Simulation summary

rev-vdW-DF2 gives the band of the Si-O stretch of OH bonded to Hf and Si (mixed with the torsion of OH bonded to Si; 2 modes per cell) at the reacting site before the step Hf-O-H* + HfCl4 → Hf-O-HfCl3* + HCl (earlier: HfCl4 binds at O-H and loses Cl as HCl, then H2O replaces the grafted group's Cl with OH, releasing HCl (three times)) on α-cristobalite SiO2(101) surface with 4.9 single silanol groups per nm² (slab model with a cell area of 1.6 nm²) a mean length of the stretching bonds of 1.682 Å.
DFT (PBEsol) predicts that the band of the C-C stretch of CH3 bonded to C (mixed with the O-C stretch of CH bonded to two C and O; the lower in wavenumber of 2 such; one mode per cell) at the reacting site after the step O-AlMe(OiPr)* + H2O → O-Al(OH)(OiPr)* + CH4 (earlier: AlMe2(OiPr) monomer binds at O-H and loses Me as CH4) on amorphous InGaZnO4 slab bearing 6.9 OH per square nanometer of surface (slab model with a cell area of 1.2 nm²) (remark: one small patch, and a learned potential made the glass; the product may have lower forms) has a mean length of the stretching bonds of 1.514 Å.
rev-vdW-DF2 gives the band of the symmetric Ru-C stretch of CH2 bonded to three Ru (one mode per cell) at the reacting site after the step Me* → CH2* + H* (earlier: Me is adsorbed alone) on adsorbate-free Ru(0001) (slab model with a cell area of 1.0 nm²) (remark: the product may have lower forms) a mean length of the stretching bonds of 2.083 Å.
r²SCAN+rVV10 gives the band of the antisymmetric N-H stretch of NH2 bonded to Si (one mode per cell) at the reacting site before the step N-H* + N-HfCl3* → (N)2HfCl2* + HCl (earlier: HfCl4 binds at N-H and loses Cl as HCl) on (0001)-oriented β-Si3N4 with 6.0 NH2 and 6.0 NH surface species per nm² (slab model with a cell area of 1.5 nm²) a mean length of the stretching bonds of 1.008 Å and a Cartesian force constant between the bond's two atoms (along the bond) of 43.1 eV/Å².
r²SCAN+rVV10 gives the band of the Hf-S stretch of S bonded to Ge and Hf (mixed with the Ge-S stretch of S bonded to Ge and Hf; one mode per cell) at the reacting site after the step S-H* + HfCl4 → S-HfCl3* + HCl on Ge(100)-(2×1), with one SH and one H on each dimer, and every SH on the same side of the row (1.3 nm² cell) (remark: the product may have lower forms) a mean length of the stretching bonds of 2.414 Å, a Cartesian force constant between the bond's two atoms (along the bond) of 9.9 eV/Å² and a share of the named motion in the band of 55 %.
DFT (PBEsol) predicts that the band of the Al-O stretch of OH bonded to two Al (one mode per cell) at the reacting site after the step O-H* + SiMe2(NMe2)2 → O-SiMe2(NMe2)* + HNMe2 on hydroxylated α-Al2O3(0001) (15.3 bridging OH/nm²) (slab model with a cell area of 1.4 nm²) (remark: the product may have lower forms) has a mean length of the stretching bonds of 1.822 Å.
r²SCAN+rVV10 predicts that the band of the antisymmetric Hf-O stretch of OH bonded to two Hf (one mode per cell) at the reacting site after the step O-H* + HfCl4 → O-HfCl3* + HCl on amorphous HfO2 slab bearing 6.7 OH per square nanometer of surface (slab model with a cell area of 1.2 nm²) (remark: one small patch, and a learned potential made the glass; the product may have lower forms) has a mean length of the stretching bonds of 2.124 Å, a Cartesian force constant between the bond's two atoms (along the bond) of 8.2 eV/Å² and a share of the named motion in the band of 77 %.
HSE06-D3(BJ) gives the band of the antisymmetric Al-N stretch of N bonded to three Al and Hf (the 2nd highest in wavenumber of 3 such; one mode per cell) at the reacting site after the step Hf(NMe2)4 → Hf(NMe2)3* + NMe2* on bare AlN(10-10) (0.9 nm² cell) (remark: the product may have lower forms) a mean length of the stretching bonds of 1.887 Å.
rev-vdW-DF2 predicts that the band of the C-O stretch of O bonded to C and two Mo (the higher in wavenumber of 2 such; one mode per cell) at the reacting site after the step CoCp(CO)2 → Co(C5H5)(CO)* + CO* on adsorbate-free Mo(110) (slab model with a cell area of 1.1 nm²) (remark: the product may have lower forms) has a mean length of the stretching bonds of 1.280 Å.
rev-vdW-DF2 predicts that the band of the Si-O stretch of OH bonded to Si (one mode per cell) at the reacting site after the step O-H* + O-MoO2Cl* → (O)2MoO2* + HCl (earlier: MoO2Cl2 binds at O-H and loses Cl as HCl) on Si(100)-(2×1), with one OH and one H on each dimer, and every OH on the same side of the row (1.2 nm² cell) (remark: the product may have lower forms) has a mean length of the stretching bonds of 1.688 Å.
DFT (PBEsol) gives the band of the C-C stretch of CH bonded to two C and Pt (the 2nd highest in wavenumber of 3 such; one mode per cell) at the reacting site after the step Pt(MeCp)Me3 → C9H15Pt* + H* (Pt(MeCp)Me3 dissociates at a C-H bond of the ring's methyl) on adsorbate-free Ir(111) (slab model with a cell area of 1.0 nm²) (remark: the product may have lower forms) a mean length of the stretching bonds of 1.432 Å.
r²SCAN+rVV10 gives the band of the Hf-Cl stretch of Cl bonded to Hf (mixed with the Zn-S stretch of SH bonded to Hf and Zn; one mode per cell) at the reacting site after the step S-H* + HfCl4 → S-HfCl3* + HCl on zinc-blende ZnS(110), with one H2S for each top Zn, a third of them split into SH and H (1.2 nm² cell) (remark: the product may have lower forms) a mean length of the stretching bonds of 2.384 Å, a Cartesian force constant between the bond's two atoms (along the bond) of 9.3 eV/Å² and a share of the named motion in the band of 62 %.
DFT (PBEsol) predicts that the band of the O-H stretch of weakly hydrogen-bonded OH bonded to three La (the higher in wavenumber of 2 such; 2 modes per cell) at the reacting site before the step O-H* + MoO2Cl2 → O-MoO2Cl* + HCl on hydroxyl-terminated hexagonal La2O3(0001) with a surface OH density of 10.0 nm⁻² (slab model with a cell area of 1.2 nm²) (remark: one of several forms of this termination) has a mean length of the stretching bonds of 0.979 Å.